Q: What does r2SCAN+rVV10 give for germanium (100) surface, initially bare with p(2×2) buckled dimers, with 12.5 × 10¹⁴ Br atoms/cm² adsorbed (1.28 nm^2 surface supercell) (remark: a rebuilt layer, which a real surface needn't reach; from a provisional projection)?
A: The ICOHP prior to modification, averaged over the intact Ge–Ge back bonds of a lifted surface Ge that ends up bound to 2 added Br is -4.65 eV and the mean ICOHP of unbroken backbonds to Ge after surface modification (lifted surface Ge bound to 2 of the added Br atoms) is -4.64 eV.